| Crystal | Space group | System | Method | Remark | Result |
|---|---|---|---|---|---|
| ordered CsAuSe0.5S0.5 | Amm2 | - | r²SCAN+rVV10 | - | Vzz(Au) -52.9 ×10²¹ V/m²; Au-site field-gradient asymmetry parameter 0.12; Au NQCC (absolute value) 700 MHz; highest nuclear quadrupole resonance frequency of gold 351 MHz |
| PuNi3-type Ni3Y | - | - | r²SCAN+SOC | - | MAE/V -0.27 MJ/m³; anisotropy energy E_ani -0.035 meV per magnetic atom |
| AuAc2P2O | C2/m | Au-197 Mossbauer data | r²SCAN | - | Mössbauer quadrupole splitting of gold 6.06 mm/s; Vzz(Au) 55.3 ×10²¹ V/m²; Au-site field-gradient asymmetry parameter 0.45 |
| silver tetracyanoaurate (AgAu(CN)4) | P2/c | - | r²SCAN | - | Vzz(Au) 63.8 ×10²¹ V/m²; Au-site field-gradient asymmetry parameter 0.02; Au NQCC (absolute value) 844 MHz; highest nuclear quadrupole resonance frequency of gold 422 MHz |
| Na6CdF12 (sodium cadmium fluoride) | R-3 | - | HSE | - | maximum absolute local magnetic moment on F (atomic-sphere integration) 0.50 Bohr magnetons; maximum absolute local magnetic moment on Cd (atomic-sphere integration) 0.21 Bohr magnetons |
| m-hafnia | - | Bi_Hf center | r²SCAN with HSE06 band edges | further charges may be stable | (1+/1−) level relative to the valence band maximum 2.03 eV; (1+/1−) level's depth below the conduction band minimum 3.66 eV |
| intermetallic Ag3Au | Pmmm | Au-197 Mossbauer data | r²SCAN | - | Mössbauer quadrupole splitting of gold -0.68 mm/s; Vzz(Au) -6.09 ×10²¹ V/m²; Au-site field-gradient asymmetry parameter 0.61 |
| TaNb2Mn3 | P4/mmm | - | r²SCAN | - | energy above the hull (EAH) 42 meV per atom |
| YCoP (yttrium cobalt phosphide) | P-6m2 | - | r²SCAN+SOC | - | Co orbital moment for magnetization along the c axis 0.059 Bohr magnetons |
| intermetallic HfIrPtZn | I-4m2 | Ir-193 Mossbauer data | r²SCAN | - | Mössbauer quadrupole splitting of iridium 1.24 mm/s; Vzz(Ir) 8.04 ×10²¹ V/m²; Ir-site field-gradient asymmetry parameter 0.00 |
| Ag2MgGeO4 | I-4 | Mg on Ag's site, site 2a at 0 0 0, in equilibrium with the phases into which the crystal would decompose | r²SCAN with HSE06 band edges | further charges may be stable | formation energy E_f of the defect with charge +1 for a Fermi level at the top of the valence band -0.47 eV |
| zinc sulphide (ZnS) | P3m1 | holes | r²SCAN+SOC | - | absolute Seebeck coefficient S(T = 900 K) at doping level N = 1e+18 cm⁻³ 727 uV/K; absolute Seebeck coefficient S(T = 900 K) at doping level N = 1e+19 cm⁻³ 529 uV/K; absolute Seebeck coefficient S(T = 900 K) at doping level N = 1e+20 cm⁻³ 333 uV/K; absolute Seebeck coefficient S(T = 900 K) at doping level N = 1e+21 cm⁻³ 154 uV/K |
| C26H26F6N8O6Si | P-1 | - | r²SCAN+rVV10 shifted to the HSE06 gap | - | Abbe value 8.5 |
| PdPtZn2 | P4/mmm | - | r²SCAN | - | Vzz(Pt) 15.2 ×10²¹ V/m²; Pt-site field-gradient asymmetry parameter 0.00 |
| LuMnSi (lutetium manganese silicide) | Pnma | - | r²SCAN+SOC | - | Lu orbital moment for magnetization along the c axis -0.017 Bohr magnetons; Mn orbital moment for magnetization along the c axis -0.001 Bohr magnetons; manganese orbital moment m_orb for S ∥ a 0.009 Bohr magnetons |
| lithium metagermanate (Li2GeO3) | Cmc2_1 | C_O center, 4a (0, 0.37, 0.86) | r²SCAN with HSE06 band edges | further charges may be stable | (1−/2−) level's depth below the conduction band minimum 0.63 eV |